formula & functional & remark & 298 K activation enthalpy for the doublet channel measured from the separated-reactant asymptote [kJ/mol] \\
\hline
bimolecular gas-phase abstraction step SiH3 + TaF5 → SiH3F + TaF4 & PW6B95-D3(BJ)//ωB97X-D3(BJ) & the same calculation in ωB97M-V missed its lab check on activation energies; strong spin-orbit coupling is left out & -1.5 \\
homogeneous gas-phase protolytic reaction between MoCl5 and H2O2 producing Mo(OOH)Cl4 and HCl & CCSD(T)//ωB97X-D3(BJ) & the same calculation in ωB97M-V missed its lab check on activation energies; its basis overbinds saddles with such heavy atoms, so the barrier is probably too low & 20.6 \\